Simulation summary

Q: What does PBEsol give for the (11-20) surface of Cu2GaAl2 in P3m1 (6.2 Å film)?
A: The calculated E_gap is 0.00 eV.

As measured, bulk HfSi2 (Cmcm) has a band gap of 0 eV (metallic, no gap).
Q: What does r2SCAN give for the (110) facet of ZrSi2-type hafnium disilicide (t_film = 10.7 Å)?
A: The calculated E_gap is 0.00 eV.

Q: What does PBE0 give for rhombohedral Al2Ga2SbAs3 in R3m, #160?
A: The calculated E_gap is 1.14 eV.

Task: estimate the vdW-DF2 result for orthorhombic TiSi3O8 in Immm, #71.
Answer: calculated E_gap 1.73 eV